PBEsol predicts that ordered Li₃As₀.₅Sb₀.₅ (P6̄m2, No. 187) has a cell volume per atom of 17.7 Å³/atom.